With r²SCAN, we obtain for lithium aluminum hydride (space group P2_1/c) a frequency of the most intense Raman mode in the 1500–3000 cm⁻¹ range of 1668 cm-1, a Raman scattering efficiency of the strongest peak in the 1500–3000 cm⁻¹ range of 580.4 10⁻⁹ per cm and steradian, a Raman efficiency summed over all non-longitudinal modes between 1500 and 3000 cm⁻¹ of 603.4 10⁻⁹ per cm and steradian and an integrated intensity of the strongest Raman peak between 1500 and 3000 cm⁻¹ relative to the whole spectrum of 66 %.